DFT results

Compound & System & Method & Remark & Interfacial Ti–O contact density (Ti in the film, O in the electrode) [per nm²] & Shortest contact distance between film Ti and electrode O atoms [Å] & Mean separation of film Ti and electrode O atoms in contact across the interface [Å] & Interfacial O–Sr contact density (O in the film, Sr in the electrode) [per nm²] & Shortest contact distance between film O and electrode Sr atoms [Å] & Mean separation of film O and electrode Sr atoms in contact across the interface [Å] \\
\hline
tetragonal (P4mm) PbTiO$_{3}$(001) sandwiched between SrO-terminated SrRuO$_{3}$(001) electrodes under short-circuit conditions & 13 cation planes thick, ending in TiO2, cubic perovskite SrRuO3 strained to fit the film, abrupt single-domain model, polarity named as it started, at the interface that the polarization points away from & r2SCAN+rVV10 & not checked against measurements; the film lost most of its polarization as it relaxed & 6.6 & 2.00 & 2.00 & 26.6 & 2.68 & 2.68 \\